DFT results

1. AlN (aluminium nitride), Ir_Al, charge +1, spin 1/2, about C1 symmetry, nucleus: Al with 4 N at 1.88 to 1.89 Å, 3.23 Å from the atom with the most spin: PBEsol on HSE06 geometries ²⁷Al nuclear quadrupole coupling constant (NQCC) 2.72 MHz, site spin magnetisation (Voronoi-cell integration) 0.015 electrons
2. theta-aluminium oxide, Ga_Al-V_Al pair, charge -2, spin 1/2, on the Al site with 4 O at a mean 1.77 Å and the Al site with 4 O at a mean 1.77 Å, about C1 symmetry, nucleus: Al with 6 O at 1.84 to 2.05 Å, 1.89 Å from the atom with the most spin: DD-PBE0 on HSE06 geometries ²⁷Al nuclear quadrupole coupling constant (NQCC) 4.01 MHz, site spin magnetisation (Voronoi-cell integration) -0.006 electrons